compound	symmetry	theory	g(EF) [per eV per atom]
Pt₁₂Si₅	I4/m	r²SCAN	0.35
Ga₂FeTi₈	Immm	r²SCAN	0.61
Sc4MgRh5	P4/mmm	r²SCAN	0.26
Os₂NdB₂	Fddd	r²SCAN	0.34